Simulation summary

* AcAs (Fm-3m), temperature: 600, carriers: holes, doping: 19: r2SCAN meta-GGA effective polar-mode energy E_po 22 meV, AMSET input longitudinal modulus 118 GPa
* Bi2CdO2Se2 (P4_2/nmc): phonons at Γ and the response to a field (r2SCAN+rVV10) effective polar-mode energy E_po 27 meV
* Li2Sn2Se3 (C2/m): phonons at Γ and the response to a field (r2SCAN+rVV10) effective polar-mode energy E_po 19 meV
* KNaO (P4/nmm), temperature: 300, carriers: electrons, doping: 19: r2SCAN meta-GGA effective polar-mode energy E_po 39 meV, AMSET input longitudinal modulus 68 GPa
* Tl2GeS3 (P-1), temperature: 600, carriers: holes, doping: 19: r2SCAN meta-GGA effective polar-mode energy E_po 16 meV, AMSET input longitudinal modulus 26 GPa
* CdBeS2 (Pna2_1), temperature: 300, carriers: holes, doping: 19: r2SCAN meta-GGA effective polar-mode energy E_po 39 meV, AMSET input longitudinal modulus 122 GPa
* BiAsTe3 (P2_1/m): phonons at Γ and the response to a field (r2SCAN+rVV10) effective polar-mode energy E_po 14 meV
* Sb4Te3S3 (R3m): phonons at Γ and the response to a field (r2SCAN+D4) effective polar-mode energy E_po 21 meV
* PbSnTe2 (R-3m): phonons at Γ and the response to a field (r2SCAN+rVV10) effective polar-mode energy E_po 15 meV
* BaAg4Se3 (Cmcm): phonons at Γ and the response to a field (r2SCAN+rVV10) effective polar-mode energy E_po 12 meV
* Cu2MgSnTe4 (I-42m), temperature: 300, carriers: electrons, doping: 19: r2SCAN meta-GGA effective polar-mode energy E_po 24 meV, AMSET input longitudinal modulus 74 GPa
* InAlO3 (P6_3/mmc), temperature: 300, carriers: holes, doping: 19: r2SCAN meta-GGA effective polar-mode energy E_po 78 meV, AMSET input longitudinal modulus 339 GPa